DFT results

compound & space group & system & method & remark & formation enthalpy [eV atom⁻¹] \\
\hline
indium selenide In2Se & P63/mmc & - & BEEF-vdW & doubtful: it includes the strain energy of another functional's geometry & -0.28 \\
Hf2SiPTe2 & P-4m2 & - & MS1 & doubtful: it includes the strain energy of another functional's geometry & -0.77 \\
yttrium gallium nitride YGaN2 & P-3m1 & - & MACE-MPA-0 (machine-learned potential) & - & -0.73 \\
potassium ruthenium oxide KRuO3 & Pm-3m & - & r2SCAN & - & -1.35 \\
intermetallic Ni2CuAl4 & R-3m & - & HSE06 & doubtful: it includes the strain energy of another functional's geometry & -0.27 \\
Mn4FeRu3Ni4Ga4 & P-43m & - & MACE-MPA-0 (machine-learned potential) & - & -0.22 \\
HPSe5Zn2 & P-1 & - & PBEsol+D3 & doubtful: it includes the strain energy of another functional's geometry & -0.20 \\
sodium scandium indium chloride Na2ScInCl6 & R3 & ordered R3 structure with 50% unlike-atom pairs & MS1 & doubtful: it includes the strain energy of another functional's geometry & -1.83 \\